{"compound": "α-strontium metasilicate", "system": "+2.4% uniaxial strain along [010]", "method": "B3PW91", "theoretical energy band gap [eV]": 6.70}
{"compound": "tetragonal Ca2HfTiO6", "space_group": "I4/m", "system": "+0.8% uniaxial strain along [100]", "method": "GW (G0W0 from r2SCAN)", "theoretical energy band gap [eV]": 4.87}
{"compound": "TaNbMo2", "space_group": "Pmmm", "system": "-3% biaxial strain in the (010) plane", "method": "HSE06", "theoretical energy band gap [eV]": 0.00}
{"compound": "BNH5Cl", "space_group": "Cmc21", "method": "HSE06+D3", "theoretical energy band gap [eV]": 7.13}
{"compound": "CrRhPtPd", "space_group": "P4mm", "method": "r2SCAN", "theoretical energy band gap [eV]": 0.00}
{"compound": "tetragonal RbKP6", "space_group": "I422", "method": "MGGAC", "theoretical energy band gap [eV]": 1.34}
{"compound": "trigonal NbZr3Se5Te3", "space_group": "P3m1", "method": "PBEsol+DMFT", "theoretical energy band gap [eV]": 0.00}
{"compound": "hexagonal CrMoB4", "space_group": "P6/mmm", "method": "PBEsol", "theoretical energy band gap [eV]": 0.00}
{"compound": "NbAl3", "space_group": "Pmm2", "method": "rSCAN", "theoretical energy band gap [eV]": 0.00, "measured": "NbAl3 (phase not stated): band gap = 0 eV (metallic, no gap)"}
{"compound": "triclinic AsI2", "space_group": "P-1", "method": "M06-SX", "theoretical energy band gap [eV]": 2.11}
{"compound": "trigonal La6HfNbBi10", "space_group": "P-31m", "method": "TM", "theoretical energy band gap [eV]": 0.00}
{"compound": "trigonal Na2LiFeH6", "space_group": "P-3m1", "system": "spins parallel", "method": "vdW-DF-cx", "theoretical energy band gap [eV]": 0.00}
{"compound": "monoclinic Cu2N2C2SO", "space_group": "Pm", "method": "TASK", "theoretical energy band gap [eV]": 2.34}
{"compound": "cubic MgMnRh2", "space_group": "Fm-3m", "system": "on the lattice of MgTaRh2", "method": "HSE06", "theoretical energy band gap [eV]": 0.00}
{"compound": "Ga4Al3SbAs6", "space_group": "R3m", "method": "HSE06", "theoretical energy band gap [eV]": 0.75}
{"compound": "triclinic Ge3SbO4F3", "space_group": "P1", "system": "on the lattice of Ge3PO4F3", "method": "evGW@r2SCAN", "theoretical energy band gap [eV]": 4.96}
{"compound": "Al4As3Sb", "space_group": "R3m", "method": "HSEsol", "theoretical energy band gap [eV]": 1.18}
{"compound": "monoclinic Hf2CoGe", "space_group": "P21/m", "method": "HSE06", "theoretical energy band gap [eV]": 0.00}
{"compound": "tetragonal BaSrAu2S2F2", "space_group": "P4mm", "method": "HSE06", "theoretical energy band gap [eV]": 1.40}
{"compound": "rhombohedral Mg3Hg4Se7", "space_group": "R3m", "system": "R3m order with 43% unlike pairs", "method": "B3LYP+SOC", "theoretical energy band gap [eV]": 0.89}
{"compound": "monoclinic Fe3Pt2Ni", "space_group": "C2/m", "system": "at 6 GPa", "method": "HSE06", "theoretical energy band gap [eV]": 0.00}
{"compound": "triclinic C9H8ClNO3", "space_group": "P-1", "system": "at 1.5 GPa", "method": "LDA", "theoretical energy band gap [eV]": 2.96}
{"compound": "CH5NS2", "space_group": "Pc", "system": "at 4 GPa", "method": "HSE06+D3", "theoretical energy band gap [eV]": 2.22}
{"compound": "triclinic C6H22Br4N2Sn", "space_group": "P-1", "system": "at 3 GPa", "method": "EV93", "theoretical energy band gap [eV]": 4.46}